DFT results

## amorphous Al$_{2}$O$_{3}$ with 7.2 OH groups/nm², N atom (bonded to 2 H and C, and to Al of the surface; donating an H bond to O) of intact adsorbed (3-aminopropyl)triethoxysilane, at a coverage of 0.45/nm²
r2SCAN+rVV10 results
remark: one small patch, and a learned potential made the glass; the surface is metastable, as it has a lower form
internuclear distance of the nitrogen-hydrogen bond: 1.02 Å
internuclear distance of the nitrogen-carbon bond: 1.48 Å
interatomic distance of the N-Al bond (adsorbate to substrate): 2.01 Å
hydrogen-bond distance from the donated H to the O acceptor: 2.07 Å
height relative to the topmost heavy atom of the surface before adsorption: 0.1 Å

## (10$\bar{1}$0) surface of AlN with one NH$_{2}$ group bound to each outermost aluminum atom and one hydrogen atom to each outermost nitrogen atom, surface N atom (bonded to 2 H and Al, and to Al of the adsorbate; donating 2 H bonds to N; 0.2 Å above the adsorbate-free surface's top heavy atom) beside intact adsorbed AlMe2Cl, at a coverage of 1.08/nm²
r2SCAN+rVV10 results
internuclear distance of the nitrogen-hydrogen bond: 1.03 Å
internuclear distance of the nitrogen-aluminum bond: 1.91 Å
nitrogen–aluminum bond distance to the adsorbate: 1.97 Å
H-to-acceptor separation in the shortest hydrogen bond donated to nitrogen: 2.12 Å

## (10$\bar{1}$0) surface of GaN with one OH group bound to each outermost gallium atom and one hydrogen atom to each outermost nitrogen atom, N atom (in C8H25HfN4; bonded to H, 2 C and Hf) of reacted Hf(NMe2)4 (split into C6H18HfN3 (on O) and C2H7N (with H from the slab, with no bond to the surface)), at a coverage of 1.01/nm²
r2SCAN+rVV10 results
remark: other products may be lower
internuclear distance of the nitrogen-hydrogen bond: 1.02 Å
distance from N to its nearest bonded C neighbour: 1.47 Å
largest bonded N–C distance: 1.48 Å
internuclear distance of the nitrogen-hafnium bond: 2.60 Å
height relative to the topmost heavy atom of the surface before adsorption: 1.7 Å

## fluorinated monoclinic HfO2(001), with 7.6 bridging F per nm², N atom (bonded to 2 H and C, and to Hf of the surface; donating an H bond to O) of intact adsorbed aniline, coverage 0.95 per nm²
r2SCAN+rVV10 results
remark: one of several forms of this termination; the surface is metastable, as it has a lower form
internuclear distance of the nitrogen-hydrogen bond: 1.02 Å
internuclear distance of the nitrogen-carbon bond: 1.44 Å
interatomic distance of the N-Hf bond (adsorbate to substrate): 2.39 Å
hydrogen-bond distance from the donated H to the O acceptor: 2.25 Å
height relative to the topmost heavy atom of the surface before adsorption: 1.1 Å